Calculated properties

Al2SiO5/GaN(0001) stack, N atom (bonded to 1 H at 1.02 Å and 3 Ga at 1.94 to 1.96 Å; 1.0 Å into the GaN from the interface at the N face (000-1) of GaN) in a stack by HSE (remark: one small model of the interface) => intrinsic-atomic-orbital (IAO) charge of N (ground state) -0.82 e
SiO2 on polar-face GaN, N atom (bonded to 1 H at 1.01 Å and 3 Ga at 1.96 to 1.97 Å; bonded to the added H; 3.7 Å into the GaN from the interface at the Ga face (0001) of GaN) at interstitial H (charge +1; 4.7 Å into the GaN from the interface at the Ga face (0001) of GaN) in a stack by HSE (remark: one small model of the interface) => intrinsic-atomic-orbital (IAO) charge of N (ground state) -0.80 e
amorphous HfO2 on amorphous In2O3, added N atom (bonded to 2 O at 1.40 Å and 1 Hf at 2.05 Å; 0.8 Å into the amorphous In2O3 from the interface) at an O vacancy with added NH (charge +4; 1.3 Å into the amorphous In2O3 from the interface) in a stack by HSE (remark: one small model of the interface; includes a wider rearrangement of the stack; atoms move off their sites; the passivant doesn't stay bonded at the defect) => intrinsic-atomic-orbital (IAO) charge of N (ground state) -0.12 e
Si4O5N2 on Si(001), N atom (bonded to 1 H at 1.03 Å and 3 Si at 1.78 to 1.84 Å; bonded to the added H; 4.0 Å into the amorphous Si4O5N2 from the interface) at interstitial H (charge +1; 4.9 Å into the amorphous Si4O5N2 from the interface) in a stack by HSE (remark: one small model of the interface) => intrinsic-atomic-orbital (IAO) charge of N (ground state) -0.99 e
Al2O3/GaN(0001) stack, N atom (bonded to 1 H at 1.01 Å and 3 Ga at 1.96 to 1.97 Å; bonded to the added H; 1.3 Å into the GaN from the interface at the N face (000-1) of GaN) at interstitial H (charge +1; 2.3 Å into the GaN from the interface at the N face (000-1) of GaN) in a stack by HSE (remark: one small model of the interface; the glass has partly ordered) => intrinsic-atomic-orbital (IAO) charge of N (ground state) -0.81 e
SiO2 on Si3N4 (model 2), N atom (bonded to 3 Si at 1.68 to 1.73 Å; 6.8 Å into the amorphous Si3N4 from the interface) in a stack by HSE (remark: one small model of the interface) => intrinsic-atomic-orbital (IAO) charge of N (ground state) -1.14 e
fully strained Al0.5Ga0.5N on (0001) GaN, N atom (bonded to 2 Al at 1.91 Å and 2 Ga at 1.96 to 1.97 Å; 6.1 Å into the Al0.5Ga0.5N from the interface at the Ga face (0001) of GaN) in a stack by HSE (remark: one small model of the interface; the alloy is an ordered stand-in) => intrinsic-atomic-orbital (IAO) charge of N (ground state) -0.96 e
amorphous InGaZn4O7 capped with amorphous Al2O3, added N atom (bonded to 1 O at 1.36 Å and 2 Al at 1.91 to 1.99 Å; 2.4 Å into the amorphous Al2O3 from the interface) at an O vacancy with 2 N in place of 2 O beside it (charge +3; spin moment 1 μB; 1.3 Å into the amorphous Al2O3 from the interface) in a stack by HSE (remark: one small model of the interface; includes a wider rearrangement of the stack; atoms move off their sites) => intrinsic-atomic-orbital (IAO) charge of N (ground state) -0.30 e
h-BN on monolayer WSe2, N atom (bonded to 3 B at 1.44 Å; 5.1 Å into the h-BN from the interface) in a stack by HSE06 on HSE06+D3(BJ) geometries (remark: one small model of the interface) => intrinsic-atomic-orbital (IAO) charge of N (ground state) -0.46 e
nitrided SiO2 on Si(001), N atom (bonded to 3 Si at 1.72 to 1.80 Å; 0.4 Å into the amorphous SiO2 from the interface) in a stack by HSE (remark: one small model of the interface) => intrinsic-atomic-orbital (IAO) charge of N (ground state) -1.09 e
amorphous InGaZn4O7 capped with amorphous HfO2, added N atom (bonded to 1 N at 1.51 Å, 2 Zn at 1.97 to 1.98 Å and 1 Hf at 2.16 Å; 1.1 Å into the amorphous InGaZn4O7 from the interface) at an O vacancy with 2 N in place of 2 O beside it (charge +2; 0.8 Å into the amorphous InGaZn4O7 from the interface) in a stack by HSE (remark: one small model of the interface; includes a wider rearrangement of the stack; atoms move off their sites) => intrinsic-atomic-orbital (IAO) charge of N (ground state) -1.02 e
Si3N4-on-silicon system with (001) substrate orientation, N atom (bonded to 1 H at 1.01 Å and 2 Si at 1.69 to 1.70 Å; 4.4 Å into the amorphous Si3N4 from the interface) in a stack by HSE (remark: one small model of the interface) => intrinsic-atomic-orbital (IAO) charge of N (ground state) -1.05 e